* cubic Co3O4: WC (remark: doubtful: it includes the strain energy of another functional's geometry) E_f -1.06 eV per atom [observed: formation enthalpy = -216.3 kcal/mol, or -1.34 eV/atom (spinel, 298 K)]
* orthorhombic CaF2 in Pmc2_1, No. 26: PBE+D3(BJ) (remark: doubtful: it includes the strain energy of another functional's geometry) E_f -3.81 eV per atom [observed: CaF2 (fluorite, Fm-3m): formation enthalpy = -1228 kJ/mol (298.15 K)]
* monoclinic HfN4Sr2Zr in C2/m, No. 12: AM05 theoretical minimum direct band gap 0.675 eV
* orthorhombic Al4BiP3 in Amm2, No. 38: GFN1-xTB (tight binding) lowest zone-center optical phonon frequency (negative if imaginary) -52.95 cm-1
* α-OSn in P4/nmm, No. 129: PBE+D3(BJ) a 3.838 Å, c 4.748 Å, crystallographic density Dx 6.396 g cm⁻³, mean nearest-neighbour distance 2.243 Å, minimum first-shell coordination distance d_min of Sn 2.243 Å, d_max from Sn to its first coordination shell 2.243 Å [observed: a = 3.803, c = 4.838 Å (black, litharge type), density = 6.25 g/cm³ (tetragonal, PbO (red) type)]
* orthorhombic Al3As3Ga2P2 in Imm2, No. 44: PBEsol hole conductivity effective mass (directional harmonic mean) 0.220 m0
* trigonal CdMg3Se6Zn2 in P3m1, No. 156: PBE C13 30.85 GPa, C33 84.84 GPa, C44 15.27 GPa, Poisson's ratio νH in the Hill approximation 0.332, polycrystalline longitudinal elastic wave velocity vl 4.166 km/s, aggregate shear-wave velocity VS 2.089 km/s
* orthorhombic O4SnTe in Pnma, No. 62: PBEsol crystallographic density Dx 4.894 g cm⁻³, mean nearest-neighbour distance 1.896 Å, a 9.160 Å, b 6.068 Å, c 7.577 Å, average distance from the Te site to its 4 nearest neighbors 1.838 Å
* tetragonal GaIn2N4Sc in I-4, No. 82: PBEsol a 4.821 Å, c 9.675 Å, crystallographic density Dx 5.914 g cm⁻³, mean nearest-neighbour distance 2.028 Å, minimum first-shell coordination distance d_min of In 2.156 Å, d_max from In to its first coordination shell 2.170 Å
* GaAl5P5As in Cm: PET-OMat-S (machine-learned potential) atomic volume 21.3 A^3/atom
* Al2O4Zn spinel: r2SCAN (remark: doubtful) hole conductivity effective mass (directional harmonic mean) 0.937 m0
* orthorhombic O3PbZr in Amm2, No. 38, sheared by +3.38% between the [001] and [010] axes: PET-OMAD-S+D3(BJ) (machine-learned potential) elastic strain energy 1.898 meV per atom, σ_shear 1.228 GPa